According to r2SCAN+rVV10//rev-vdW-DF2, 1,3-CHD on Mo(110) with 1.7 preadsorbed C6H6 per nm² (1.75 nm² cell, chd: 1,3-cyclohexadiene) (remark: the same calculation in rev-vdW-DF2 missed its lab check on clean surfaces) has an adsorption energy ΔE_ads (exothermic negative) of -2.85 eV.
At the r2SCAN+rVV10//rev-vdW-DF2 level, Ru(dmpd)2 adsorbed on Ru(0001) precovered with 10.1 H per nm² (1.59 nm² cell, dmpd: 2,4-dimethylpentadienyl) (remark: the same calculation in rev-vdW-DF2 missed its lab check on clean surfaces; the search may have missed a lower arrangement of the layer) shows an adsorption energy ΔE_ads (exothermic negative) of -1.61 eV and an E_ads − E_ads(clean surface), positive if weaker of 0.35 eV.
At the RPBE//rev-vdW-DF2 level, N2H4 adsorbed on the Ir(211) surface with 1.6 preadsorbed acetylacetonate ligands per nm² (1.82 nm² cell, acac: acetylacetonate) (remark: the same calculation in rev-vdW-DF2 missed its lab check on clean surfaces; the layer rearranges into a higher form than its reference, and a lower one may exist; the layer has a lower arrangement that the search missed; the search may have missed a lower arrangement of the layer) shows an adsorption energy ΔE_ads (exothermic negative) of -1.48 eV.